crystal	symmetry	functional	result
hexagonal SnRhLa	P-62m	r²SCAN	unscreened plasma energy of free electrons 2.79 eV; least unscreened plasma energy over polarisations 2.64 eV; lowest plasmon 13.26 eV; sunlight absorbed by an opaque piece 49 %; daylight through a 10 nm film 21 %; width of hyperbolic range 0.00 eV
hexagonal Zr6GeTe2	P-62m	r²SCAN	unscreened plasma energy of free electrons 2.05 eV; least unscreened plasma energy over polarisations 1.98 eV; lowest plasmon 17.71 eV; plasmonic quality −ε1/ε2 at 633 nm 0.17; sunlight absorbed by an opaque piece 43 %; daylight through a 10 nm film 23 %
tetragonal IrRu2YC	P4/mmm	r²SCAN	unscreened plasma energy of free electrons 4.47 eV; least unscreened plasma energy over polarisations 3.97 eV; lowest plasmon 13.53 eV; sunlight absorbed by an opaque piece 49 %; daylight through a 10 nm film 18 %; width of hyperbolic range 0.00 eV
Zr9Mo4Ni	P63/mmc	r²SCAN	unscreened plasma energy of free electrons 1.96 eV; least unscreened plasma energy over polarisations 1.88 eV; lowest plasmon 10.04 eV; plasmonic quality −ε1/ε2 at 633 nm 0.12; sunlight absorbed by an opaque piece 37 %; daylight through a 10 nm film 17 %
monoclinic PdMgP	P2_1/m	r²SCAN	unscreened plasma energy of free electrons 3.24 eV; least unscreened plasma energy over polarisations 2.37 eV; lowest plasmon 17.69 eV; sunlight absorbed by an opaque piece 52 %; daylight through a 10 nm film 50 %; width of hyperbolic range 0.00 eV
Sc2RhPtAl4	Amm2	r²SCAN	unscreened plasma energy of free electrons 4.18 eV; least unscreened plasma energy over polarisations 3.57 eV; lowest plasmon 16.20 eV; plasmonic quality −ε1/ε2 at 633 nm 0.17; sunlight absorbed by an opaque piece 42 %; daylight through a 10 nm film 29 %
Pt6GaAl	P4/mmm	r²SCAN	unscreened plasma energy of free electrons 4.41 eV; least unscreened plasma energy over polarisations 4.33 eV; lowest plasmon 21.57 eV; sunlight absorbed by an opaque piece 41 %; daylight through a 10 nm film 11 %; width of hyperbolic range 0.00 eV
trigonal Al2Ag2MgLa	P-3m1	r²SCAN	unscreened plasma energy of free electrons 4.66 eV; least unscreened plasma energy over polarisations 3.67 eV; lowest plasmon 11.71 eV; sunlight absorbed by an opaque piece 40 %; daylight through a 10 nm film 28 %; width of hyperbolic range 0.00 eV
tetragonal NiSrSi3	I4mm	r²SCAN	unscreened plasma energy of free electrons 4.85 eV; least unscreened plasma energy over polarisations 3.74 eV; lowest plasmon 15.67 eV; sunlight absorbed by an opaque piece 42 %; daylight through a 10 nm film 26 %; width of hyperbolic range 0.00 eV
tetragonal GaZnCo2	P4/mmm	r²SCAN	unscreened plasma energy of free electrons 3.95 eV; least unscreened plasma energy over polarisations 3.87 eV; lowest plasmon 16.13 eV; sunlight absorbed by an opaque piece 45 %; daylight through a 10 nm film 23 %; width of hyperbolic range 0.00 eV
hexagonal Ga4Y3Ge2	P-62m	r²SCAN	unscreened plasma energy of free electrons 2.91 eV; least unscreened plasma energy over polarisations 2.42 eV; lowest plasmon 14.60 eV; plasmonic quality −ε1/ε2 at 633 nm 0.20; sunlight absorbed by an opaque piece 38 %; daylight through a 10 nm film 20 %
Sc3Ru2Zn	P4/mmm	r²SCAN	unscreened plasma energy of free electrons 5.72 eV; least unscreened plasma energy over polarisations 5.66 eV; sunlight absorbed by an opaque piece 44 %; daylight through a 10 nm film 30 %; mean interband ε2 from 800 to 2500 nm 15